With PBE0-D3(BJ), we obtain for the gas-phase reaction CrI → Cr + I a length of the Cr-I bond to the dissociating ligand before dissociation of 2.542 angstrom, a total bond order to the leaving ligand (Wiberg-Mayer analysis) of 0.79, a relaxed force constant of the breaking bond of 135 N/m, a Bader charge of the leaving ligand in the reactant of -0.60 e and a vertical electronic dissociation energy (unrelaxed fragments) of 279 kJ mol⁻¹.